Calculated properties

| Crystal | Space group | Functional | Remark | Energy of mixing from LaNi3Cu2 and LaCo3Cu2 in the P6/mmm structure [meV/atom] |
|---|---|---|---|---|
| Co5 Cu4 La2 Ni1 | No. 65 | WC | doubtful: it includes the strain energy of another functional's geometry | 20.49 |